Calculated properties

near-interface As dangling-bond trap with Al, Ga and In back bonds (one of each) for Al$_2$O$_3$ on As-terminated In$_{0.5}$Ga$_{0.5}$As(001), 1.0 Å into the In0.5Ga0.5As from interface 2, the lower As-terminated (001) face of In0.5Ga0.5As against Al2O3, total charge -1, reaction: As-H + H in a bond of the channel → bare As + H2 / r²SCAN (remark: one path at one site in one model; the bonds that change differ from those named; an end point may not be fully relaxed; the products have a lower arrangement; not checked against measurements) / reverse activation energy 0.50 eV / E$_{FS}$ − E$_{IS}$ 0.40 eV
amorphous InGaZnO$_4$ surface model (OH coverage = 6.9 nm⁻²), band of the bend of OH bonded to Ga and In (the higher in wavenumber of 2 such; one mode per cell) at the reacting site after the step O-SiH3* + H2O → O-SiH2(OH)* + H2 (earlier: SiH3(NiPr2) binds at O-H and loses NiPr2 as HNiPr2), simulation cell of 1.2 nm² / r2SCAN+rVV10 (remark: such values missed their lab check in r2SCAN+rVV10; one small patch, and a learned potential made the glass; the product may have lower forms) / harmonic vibrational frequency 1104 cm⁻¹ / harmonic band position after H → D exchange 811 cm⁻¹
wurtzite BeO, substitutional boron on the beryllium site (B$_{Be}$), charge -1, atom: Be with 4 O at 1.64 to 1.94 Å, 1 B at 1.84 Å and 1 Be at 2.10 Å, 1.8 Å from the defect / HSE06 ΔSCF on r2SCAN geometries (remark: such values missed their lab check, which had only other elements) / ΔBE(Be 1s) vs. defect-free bulk -1.33 eV
RuAl (Pm$\bar{3}$m, no. 221), vacancy-mediated migration of potassium, Al-site species + V_Al pair, chemical-potential range cut off by elemental precipitation or spontaneous vacancies, stability against other compounds not imposed / RPBE on r2SCAN geometries (remark: the same calculation in r2SCAN missed its lab check; a structure wasn't relaxed in its final electronic state; a lower path may be missing; the vacancy wasn't relaxed in its final electronic state; diffusion in real samples may be far faster) / diffusion activation energy at the equilibrium vacancy concentration under Ru-rich conditions 3.91 eV / diffusion activation energy at the equilibrium vacancy concentration under Al-rich conditions 5.18 eV
aminated m-HfO$_2$(001) (bridging NH$_2$: 3.8 nm⁻², bridging OH: 3.8 nm⁻²), band of the bend of OH bonded to two Hf (the highest in wavenumber of 3 such; one mode per cell) at the reacting site after the step N-H* + HfCl4 → N-HfCl3* + HCl, simulation cell of 1.1 nm² / PBEsol (remark: not checked against measurements; the product may have lower forms) / IR band intensity per simulation cell (electric field along the surface normal) 0.2 km/mol
near-interface V_Si at SiO$_2$/relaxed Si$_{0.25}$Ge$_{0.75}$(001), d = 0.2 Å from interface 1 into a-SiO$_2$, first shell 2 O / 2 Si / TASK (remark: one site in one model; one charge is only metastable; the defect moves or rebonds away from this site; includes a wider rearrangement of the stack; the same calculation in HSE06 missed its lab check) / (0/-1) charge transition level above the VBM of Si$_{0.25}$Ge$_{0.75}$ 1.08 eV
gaseous [InBr3]2, name: indium tribromide dimer / binary-encounter-Bethe (BEB) theory on G0W0 levels//ωB97X-D3(BJ) (remark: not checked against measurements) / k$_{iz}$ (Maxwellian, T$_e$ = 2 eV) 8.7e-16 m³/s / k$_{iz}$ (Maxwellian, T$_e$ = 3 eV) 7.7e-15 m³/s / k$_{iz}$ (Maxwellian, T$_e$ = 5 eV) 5e-14 m³/s / k$_{iz}$ (Maxwellian, T$_e$ = 10 eV) 2.5e-13 m³/s
gallium zinc oxide (amorphous, 1 Ga per 5 Zn), Zn atom (bonded to 5 O; to 4 O without the defect; 3.56 Å from the defect) at interstitial H (charge -1; as H on metal; nearest metals Zn at 1.6 Å, Zn at 1.7 Å, Ga at 3.3 Å, Zn at 3.4 Å and Zn at 3.5 Å) / HSE06 on r2SCAN geometries (remark: such values missed their lab check; a learned potential made the glass; usually not the lowest form at this charge; includes a lasting rearrangement of the glass) / ⁶⁷Zn quadrupolar coupling constant C_Q 15.7 MHz
SiH$_3$N(CH$_3$)$_2$* → SiH$_2$N(CH$_3$)$_2$* + H* on Si-terminated IrSi(011) (b < a < c) with 7.6 Cl nm⁻² preadsorbed, A = 1.57 nm² / harmonic transition-state theory on r2SCAN+rVV10//rev-vdW-DF2 (remark: the same calculation in rev-vdW-DF2 missed its lab check on clean surfaces' barriers; the layer rearranges into a higher form than its reference, and a lower one may exist; any barrier to entering the layer is left out; may be too fast, as any rise to the separated fragments isn't counted) / log10 γ (reaction probability per gas-phase collision with the surface, no blocking by the layer, 300 °C) -6.7
elementary step HCOOH* → COOH* + H* on C$_6$H$_6$-covered Mo(110) with 1.7 preadsorbed C$_6$H$_6$ per nm², A = 1.75 nm² / optB88-vdW//rev-vdW-DF2 (remark: the same calculation in rev-vdW-DF2 missed its lab check on clean surfaces' barriers; the barrier may be too high, as the path starts above the reactants' lowest state; any barrier to entering the layer is left out) / transition-state energy relative to the gas-phase reactant -1.31 eV
aqueous conversion of [VO(C3H3O4)(C3H4O4)(OH)]⁺ (distorted octahedral, singlet, ligand bound by 4 carboxyl O, protonated at carboxyl O ×3) to [VO(C3H3O4)(C3H4O4)(OH)(H2O)]⁺ (octahedral, singlet, ligand bound by 3 carboxyl O, protonated at carboxyl O ×3), balanced by liquid water; ligand, in any protonation state: malonate / ωB97M-V/SMD//B3LYP-D4 with no outer waters (remark: not checked against measurements) / ΔG⦵ at 25 °C 17.5 kJ mol⁻¹
an extra Co atom in amorphous Ta3N5, charge +1, mean over cells' lowest sites / r²SCAN (remark: a learned potential made the glass) / q$_{Bader}$(Co) 0.88 e / total magnetic moment 2 μ_B
GaP (F-43m) with Be on 1.56% of the Ga sites (3.9×10²⁰ cm⁻³), periodic array of neutral dopants, at the undoped r2SCAN lattice, no spin-orbit coupling / LAK on r2SCAN geometries (remark: not checked against measurements) / ε$_v$ − ε$_F$ for the undoped host with a jellium background at matched hole concentration 0.131 eV
reaction Ru(cymene)(chd)* → Ru(cyclo[CH2CHCHCHCHCH])(cymene)* + H* on Ru(0001) precovered with 5.7 CO per nm², 1.59 nm² cell, chd: 1,3-cyclohexadiene, cymene: p-cymene / rev-vdW-DF2 / transition-state C–H bond length for the bond being broken 1.66 Å / magnitude of the imaginary vibrational wavenumber at the saddle point, slab kept rigid 622 cm⁻¹ / net Bader charge of the adsorbate at the transition state 0.47 e / ΔZPE‡ (forward) -0.14 eV
the reaction CH2C(O)CCHC* + O* → CHC(O)CCHC* + OH* on Ir(100) / RPBE//rev-vdW-DF2 (remark: not checked against measurements) / reaction energy at infinite separation of the adsorbed species -0.57 eV
amorphous SiO2 with 1.4 free OH per nm², ligand transfer O* + COCl2 → O-COCl* + Cl*, which hands Cl to a top Si atom (originally bonded to 4 O), 1.45 nm² cell / ωB97M-V//r2SCAN+rVV10 with a CCSD(T) cluster correction (remark: not checked against measurements; one patch of a glass that a learned potential made; the site is in a strained three-membered ring; the surface is metastable, as it has a lower form) / energy barrier from the adsorbed state 1.85 eV / energy of the TS referenced to the separated reactants 1.27 eV / reverse activation energy 2.71 eV / overall activation barrier (maximum energy increase from any state to a subsequent one) 1.85 eV
indium zinc oxide (amorphous, 1 In per 3 Zn), Zn atom (bonded to 4 O; 3.15 Å from the defect) at an O vacancy holding two H (charge 0; as two H on metals; the missing O was bonded to 4 Zn; nearest metals Zn at 1.7 Å, Zn at 2.0 Å, Zn at 2.5 Å, Zn at 3.1 Å and Zn at 3.4 Å) / LAK on r2SCAN geometries (remark: such values missed their lab check; a learned potential made the glass; includes a lasting rearrangement of the glass) / ⁶⁷Zn quadrupolar coupling constant C_Q -11.2 MHz
monoclinic (P21/c) ZrO$_2$ with Al on 12.5% of the cation sites and compensating vacancies on 3.12% of the O sites, with the dopants clustered on neighbouring sites, no external stress, supercell composition Zr$_{28}$Al$_4$O$_{62}$ / PBEsol / ⟨ε^S⟩, static relative permittivity 19.4 / smallest principal value of ε$_r$^S (static) 16.8 / middle eigenvalue of the static dielectric tensor at fixed strain 19.2 / greatest principal value of the static relative permittivity tensor at zero strain change 22.0
p(2×2) asymmetric-dimer reconstruction of clean Ge(100), O atom (in C4H10AlO; bonded to C and Al, and to Ge of the surface) of the adsorbed product of the step AlMe2(OiPr) → AlMe(OiPr)* + Me*, surface coverage 0.78 nm⁻² / r2SCAN on r2SCAN+rVV10 geometries (remark: the product may have lower forms) / Q$_{Bader}$ of O (ground state) -1.37 e / Bader charge of O with the core hole (hole charge included) -0.83 e / increase in the adsorbate's Bader electron population with the core hole (an overestimate of the charge transfer) 0.32
P42/nmc tetragonal ZrO$_2$ containing 6.25% calcium and 12.5% tantalum on the metal sites, zero stress, one Zr$_{26}$Ta$_4$Ca$_2$O$_{64}$ special quasirandom structure (SQS) / HSE06 (remark: not checked against measurements; the tetragonal cell is distorted, and is tetragonal only on average) / calculated band gap (counting any defect levels) 5.4 eV
InAl$_3$As$_4$ (P$\bar{4}$3m, no. 215), substitutional lithium on the aluminum site (Li$_{Al}$), ordered alloy / DD-RSH-CAM (remark: a further charge may be stable) / most positive thermodynamically stable charge state 0.00 e / minimum stable charge q$_{min}$ -2 e
GaN, gallium vacancy next to substitutional indium on the gallium site (V$_{Ga}$–In$_{Ga}$), charge -1, spin 1, about Cs symmetry, nucleus: Ga with 4 N at 1.87 to 1.97 Å, 3.86 Å from the atom with the most spin / PBEsol on HSE06 geometries / ⁶⁹Ga quadrupolar coupling constant C$_Q$ -24.1 MHz / Voronoi atomic spin population ρ -0.001 electrons
clean InAs(001)-(2×4)β2, reaction H2S(g) → SH* + H* (dissociative adsorption) at the two atoms of one dimer (bare As and bare As), dimer of the uppermost layer, lateral cell area of 2.96 nm² / r2SCAN+rVV10 / bond distance of the new S-As bond in the product state 2.32 Å / bond distance of the new H-As bond in the product state 1.51 Å
β-Si$_3$N$_4$(0001) surface terminated with 6.0 NH$_2$ and 6.0 NH per nm², band of the N-H stretch of hydrogen-bonded NH2 bonded to Hf and Si (the higher in wavenumber of 2 such; one mode per cell) at the reacting site before the step N-H* + N-Hf(NH2)3* → (N)2Hf(NH2)2* + NH3 (earlier: HfCl4 binds at N-H and loses Cl as HCl, then NH3 replaces the grafted group's Cl with NH2, releasing HCl (three times)), simulation cell of 1.5 nm² / PBEsol (remark: not checked against measurements) / IR band intensity per simulation cell (electric field along the surface normal) 17 km/mol